Q: What does ωB97M-V/SMD//B3LYP-D4 with no outer waters give for the aqueous species Zn(CN)(H2O)5⁺ (octahedral, singlet, ligand bound by 1 C; ligand, in any protonation state: cyanide)?
A: The Wiberg bond order from Zn to the ligand's C is 0.31, the lowest Wiberg bond order from Zn to water is 0.08 and the highest Wiberg bond order from Zn to water is 0.10.